Simulation summary

| Formula | Space group | System | Theory | Remark | Result |
|---|---|---|---|---|---|
| SnZnTe₂ | Pmmn | - | vdW-DF3-opt2 | doubtful | DOS near EF (about ±0.4 eV) 0.138 states/eV per atom |
| PdSn₅ | Fmmm | Au at the Pd position (Au_{Pd}), site fraction 1/4 | BEEF-vdW | - | DOS near EF (about ±0.4 eV) 0.460 states/eV per atom |
| La₃ZrSb₅ | P6₃/mcm | neutral missing La atom (v_{La}), cell size N_atoms = 36 | vdW-DF2 | - | DOS near EF (about ±0.4 eV) 0.463 states/eV per atom |
| CoPt₃Cu₃Ni | C2 | - | HSE | - | DOS near EF (about ±0.4 eV) 0.277 states/eV per atom; spin polarization near EF -21.78 %; max. atomic spin moment ms 2.502 μB |
| Sn3Ge13 | Cm | neutral Sn vacancy (site 1 of 3), 48-atom cell | r2SCAN+SOC | - | DOS near EF (about ±0.4 eV) 0.141 states/eV per atom |
| Ti₂Pd₃ | C2/m | Cd at the Ti position (Cd_{Ti}), site fraction 1/12 | HSE | - | DOS near EF (about ±0.4 eV) 0.482 states/eV per atom |
| YSc₂Zn | P4/mmm | neutral B in an interstitial position (Bᵢ), cell size N_atoms = 32 | GGA-PBEsol | - | DOS near EF (about ±0.4 eV) 1.221 states/eV per atom |
| Sr₂Pt₃AgSn₄ | P-4m2 | - | r2SCAN+rVV10 | - | DOS near EF (about ±0.4 eV) 0.425 states/eV per atom |
| Hf₂WGa₂ | P4/mbm | neutral W on the Hf site (W_{Hf}), cell size N_atoms = 30 | GGA-PBEsol | - | DOS near EF (about ±0.4 eV) 0.497 states/eV per atom |
| Nb₄Ru₅Ir | P-1 | neutral missing Nb atom (v_{Nb}) (12-fold site), cell size N_atoms = 30 | GGA-PBEsol | - | DOS near EF (about ±0.4 eV) 0.751 states/eV per atom |
| Pt2Te | C2/m | - | r2SCAN+rVV10+SOC | - | DOS near EF (about ±0.4 eV) 0.449 states/eV per atom |
| Hf₄SnAsN₂ | P-6m2 | W at the Hf position (W_{Hf}) (site 2 of 2), site fraction 1/16 | r²SCAN | - | DOS near EF (about ±0.4 eV) 0.357 states/eV per atom |
| pyrite-type IrO₂ | - | Br at the O position (Br_{O}), 12.5% Br doping | HSE | - | DOS near EF (about ±0.4 eV) 0.546 states/eV per atom |
| TiTa₅C₃ | R3 | Mo at the Ta position (Mo_{Ta}) (site 2 of 3), site fraction 1/20 | r2SCAN+SOC | - | DOS near EF (about ±0.4 eV) 0.380 states/eV per atom |
| Ti₃Pd₅ | P4/mmm | Cd at the Ti position (Cd_{Ti}) (next to 10 Pd and 4 Ti), site fraction 1/12 | HSE | - | DOS near EF (about ±0.4 eV) 0.524 states/eV per atom |
| Nb2Cr3Al | R-3m | neutral Al-on-Nb antisite, 24-atom cell | GGA-PBEsol | - | DOS near EF (about ±0.4 eV) 0.760 states/eV per atom |
| Cr3B2 | P4/mbm | neutral B vacancy, 30-atom cell | HSE | - | DOS near EF (about ±0.4 eV) 0.434 states/eV per atom |
| RuIr₂Si₂ | P-3m1 | - | DFT-LDA | - | DOS near EF (about ±0.4 eV) 0.576 states/eV per atom |
| Mn2PdAu3 | Cmmm | neutral Mn vacancy, 36-atom cell | r²SCAN | - | DOS near EF (about ±0.4 eV) 0.358 states/eV per atom; spin polarization near EF -1.38 %; total magnetic moment per cell 4.564 μB; max. atomic spin moment ms 4.415 μB |
| Mg₂Ga | R32 | neutral missing Mg atom (v_{Mg}) (next to 4 Ga and 8 Mg), cell size N_atoms = 24 | r2SCAN+D3(BJ)-ATM | - | DOS near EF (about ±0.4 eV) 0.355 states/eV per atom |
| Ta₅NbN₃ | R3 | - | GGA-PBEsol | - | DOS near EF (about ±0.4 eV) 0.411 states/eV per atom |
| ZrTi₄Fe₅ | P4/mmm | neutral missing Zr atom (v_{Zr}), cell size N_atoms = 40 | r²SCAN | - | DOS near EF (about ±0.4 eV) 0.387 states/eV per atom |
| Co₂B | I4/mcm | N at the B position (N_{B}), site fraction 1/8 | r2SCAN+rVV10 | - | DOS near EF (about ±0.4 eV) 0.678 states/eV per atom; spin polarization near EF -56.36 %; total magnetic moment per cell 21.24 μB; max. atomic spin moment ms 1.548 μB |
| Nb₇Mo₅ | Cmmm | W at the Mo position (W_{Mo}) (next to 4 Mo and 4 Nb), site fraction 1/10 | HSE | - | DOS near EF (about ±0.4 eV) 0.699 states/eV per atom |
| Y3PdAl5 | P31m | neutral Pd-on-Y antisite, 27-atom cell | r²SCAN | - | DOS near EF (about ±0.4 eV) 0.418 states/eV per atom |
| MnSe | P4/nmm | Bi at the Mn position (Bi_{Mn}), site fraction 1/16 | rVV10 | - | DOS near EF (about ±0.4 eV) 0.189 states/eV per atom; spin polarization near EF -39.74 %; total magnetic moment per cell 4 μB; max. atomic spin moment ms 3.739 μB |
| YVOSe₂ | C2/m | La at the Y position (La_{Y}), site fraction 1/6 | r²SCAN | - | DOS near EF (about ±0.4 eV) 0.238 states/eV per atom; spin polarization near EF 90.79 %; total magnetic moment per cell 12.05 μB; max. atomic spin moment ms 1.952 μB |
| IrCuAl₂ | Cmme | Zn at the Al position (Zn_{Al}) (14-fold site), site fraction 1/24 | HSE | - | DOS near EF (about ±0.4 eV) 0.039 states/eV per atom |
| HfZr₃NbN₅ | I4mm | neutral Hf on the Zr site (Hf_{Zr}) (site 2 of 3), cell size N_atoms = 50 | HSE | doubtful | DOS near EF (about ±0.4 eV) 0.294 states/eV per atom |
| Hf₃Ge₂ | P4/mbm | Au at the Ge position (Au_{Ge}), site fraction 1/12 | GGA-PBEsol | - | DOS near EF (about ±0.4 eV) 0.690 states/eV per atom |
| Ti₅GeSb₂ | C2/c | - | GGA-PBEsol | - | DOS near EF (about ±0.4 eV) 0.875 states/eV per atom |
| HfTa₂WC₄ | R3m | vanadium at the Hf position (site 1 of 2), 25% V doping | GGA-PBEsol | - | DOS near EF (about ±0.4 eV) 0.342 states/eV per atom |